* clean NiAl(110) surface, Sn atom (bonded to Ni of the surface) of intact adsorbed SnCl4, coverage 1.08 per nm²: PBEsol ΔSCF on r2SCAN+rVV10 geometries (remark: its lab check passed, but had no case like this; partly dissociated, with a bond stretched by over 18%; its calibration, in a metal, may not carry over; at best metastable, as a reacted form is lower) core-level Sn 3d5/2 binding energy (from the Fermi level, calibrated to one measured line) 485.56 eV
* gaseous tetramethoxotin (Sn(OMe)4), Sn atom (bonded to 4 O), isolated molecule: r2SCAN ΔSCF on r2SCAN+rVV10 geometries (remark: its calibration, in a metal, may not carry over) core-level Sn 3d5/2 binding energy (from the vacuum level, calibrated to one measured line) 492.84 eV